## Ta3Mo2Ir in Cmmm
r²SCAN results
bulk elastic modulus: 260 GPa

## SrSn2 in R-3m
r²SCAN results
Sr 4d contribution to N(E_F) in states per eV per Sr atom: 0.21
Sn 5s contribution to N(E_F) in states per eV per Sn atom: 0.014
Sn 5p contribution to N(E_F) in states per eV per Sn atom: 0.059